## ordered Cd₀.₇₅Hg₀.₂₅Se₀.₂₅Te₀.₇₅ [Cm]
r2SCAN results
crystallographic density Dx: 6.149 g/cm3
mean nearest-neighbour distance: 2.759 angstrom
unit cell dimension a: 16.91 angstrom
b: 4.569 angstrom
c-axis length: 7.897 angstrom
cell angle beta (conventional cell): 117.8 deg

## MgCd₂Zn₃O₆ [P3m1], neutral zinc self-interstitial, 36-atom supercell, elemental reference states
PET-OMat-S (machine-learned potential) results
defect formation enthalpy ΔHf: 1.70 eV

## ordered Sn₀.₅Ge₀.₅ [R-3m], (11-20) facet, 4.3 Å thick hydrogen-passivated film
LDA results
theoretical band gap: 1.39 eV

## PbSiGe₂ [R3m], (11-20) facet, d_slab = 6.2 Å
PBEsol results
mean nearest-neighbour distance: 2.525 angstrom
vertical distance between the film's topmost and bottommost nuclei: 5.117 angstrom
minimum nearest-neighbour distance: 2.431 angstrom

## Na3Ba3BiP2 [P-6]
LDA results
hole conductivity effective mass (directional harmonic mean): 0.202 mₑ
highest Γ-point phonon frequency of the simulation cell: 188.8 1/cm

## B11 TiCu
PBEsol results
D(E) averaged from about 0.2 eV below to about 0.2 eV above EF: 0.598 states/eV per atom
avg. Fermi velocity vF: 3.828 10⁵ m/s

## GeSi₅ [Cmc2₁], neutral silicon on the germanium site, supercell of 36 atoms, under germanium-rich conditions
PBE results
defect formation enthalpy ΔHf: -0.19 eV

## Zr₄CoAu [I422]
MACE-MPA-0 (machine-learned potential) results
isotropic shear modulus μ (Hill approximation): 24.10 GPa
Young's modulus (Voigt–Reuss–Hill average): 68.01 GPa
single-crystal elastic constant C11: 162.1 GPa
single-crystal elastic constant C12: 127.0 GPa
single-crystal elastic constant C13: 94.18 GPa
single-crystal elastic constant C33: 189.6 GPa

## alpha-MoB2 [P6/mmm], (10-11) surface, 10.2 Å film
r2SCAN results
vacuum work function: 4.94 eV

## CuAlTe₂ [I-42d], (110) facet, d_slab = 6.4 Å
HSE06 results
electron affinity χ: 4.91 eV

## Hf2Zr2N3 [R3m], Nb substituting for Hf (6-fold site), 1 in 8
PBEsol results
unit cell dimension a: 3.176 angstrom
c-axis length: 31.56 angstrom
doped-site bond distance d_avg, averaged over the 6 nearest neighbours: 2.274 angstrom
volume change per atom: -0.651 %

## SnSi₂O₆ [C2]
MACE-MPA-0 (machine-learned potential) results
formation energy per atom: -2.47 eV/atom

## In₂GaAl₃N₆ [Cm], neutral aluminum self-interstitial, 36 atoms/cell
PBEsol results
maximum change in position of a host atom: 1.289 angstrom

## YSn₃ [Pm-3m], (111) facet, d_slab = 5.3 Å
LDA results
remark: doubtful
D(E) averaged from about 0.2 eV below to about 0.2 eV above EF: 0.527 states/eV per atom

## TiCd [P4/nmm], (100) surface, 5.7 Å film
r2SCAN results
D(E) averaged from about 0.2 eV below to about 0.2 eV above EF: 1.067 states/eV per atom

## In₂ScGaZn₂O₈ [Pm]
PBEsol results
theoretical band gap: 1.60 eV

## Sn₃Si₈Ge [P31m], neutral missing silicon atom (next to 1 Ge and 3 Sn), 36-atom supercell, elemental reference states
PET-MAD-S 1.6 (machine-learned potential) results
defect formation enthalpy ΔHf: 1.35 eV

## Co₂Al [P-3m1], neutral missing aluminum atom, supercell of 36 atoms, under aluminum-rich conditions
PBEsol results
defect formation enthalpy ΔHf: 3.29 eV

## AlYO₃ [P3m1]
PBE+D2 results
theoretical maximum gap around the Fermi energy: 2.812 eV
theoretical energy gap between occupied and unoccupied states: 2.812 eV

## LiCa₄B₃N₆ [Im-3m]
r2SCAN results
orientationally averaged electronic relative permittivity εr,∞: 4.095
directionally averaged long-wavelength refractive index: 2.023
extraordinary minus ordinary refractive index: 0.000

## HfSnO₄ [Cmmm], (100) facet, d_slab = 13.5 Å
HSE06@PBE results
ionization potential (IP): 8.71 eV

## Hg4Te3S [P-43m], P substituting for Te, 1 in 12
PBEsol results
unit cell dimension a: 6.311 angstrom
doped-site bond distance d_avg, averaged over the 4 nearest neighbours: 2.469 angstrom
volume change per atom: -2.433 %

## TaNbO₅ [Pm], neutral missing niobium atom, 28 atoms/cell
LDA results
mean radial shift ⟨Δr⟩ of the defect's first neighbours (negative if inward): 0.326 angstrom
maximum change in position of a host atom: 1.435 angstrom

## NaLuO₂ [I4₁/amd], (001) facet, d_slab = 7.5 Å
PW91 results
ionization potential (IP): 4.31 eV